Calculated properties

Si_2O≡Si• center near the interface in model 2 of HfO2/SiO2 on Si(001), 0.5 Å into the Si from interface 1, the upper (001) face of Si against SiO2, total charge 0, reaction: Si• + H2 → Si-H + H by DFT-r2SCAN (remark: one path at one site in one model; the same calculation in HSE06 missed its lab check) → ΔE of reaction, isolated reactants to isolated products 1.01 eV